Simulation summary

1. 4H-SiC [P63mc], Ta on Si's site, 4H polytype, charge 0, spin 1/2, on the quasi-cubic site of Si, about C1 symmetry, nucleus: Ta with 5 C at 2.02 to 2.92 Å, part of the defect and with the most spin: DD-PBE0 on HSE06 geometries (remark: transition-metal guests' couplings missed their lab check; not fully relaxed; the orbital term is left out, and may be large; the isotropic part lacks core polarization) axial ¹⁸¹Ta hyperfine coupling b (A∥ = a + 2b) -45.5 MHz
2. m-HfO2, Ta–Ca complex (Ta_Hf–Ca_Hf), charge -2, spin 1/2, about C1 symmetry, nucleus: Ta with 7 O at 1.96 to 2.26 Å, part of the defect and with the most spin: r²SCAN on HSE06 geometries (remark: transition-metal guests' couplings missed their lab check; the orbital term is left out, and may be large; the isotropic part lacks core polarization; in a test radical the isotropic part was over 25% off the all-electron value) axial ¹⁸¹Ta hyperfine coupling b (A∥ = a + 2b) -58.2 MHz
3. HfZrO4 [Pc], Ta on Hf's site next to a vacancy of O, polar orthorhombic phase, Hf and Zr in alternate (001) planes, charge 0, spin 1/2, on the O site with 2 Hf and 2 Zr at a mean 2.19 Å, about C1 symmetry, nucleus: Ta with 6 O at 2.03 to 2.18 Å, part of the defect and with the most spin: DD-PBE0 on HSE06 geometries (remark: transition-metal guests' couplings missed their lab check; the orbital term is left out, and may be large; the isotropic part lacks core polarization) axial ¹⁸¹Ta hyperfine coupling b (A∥ = a + 2b) -58.2 MHz